Within DFT-PBE, Li2TaNbO6 in R3 is found to have a calculated electronic band gap of 3.55 eV.